Hf2N (R-3m); HSE12s; mean density of states in a window of roughly ±0.2 eV centred on EF 0.638 states/eV per atom; average band velocity magnitude at EF 4.311 10⁵ m/s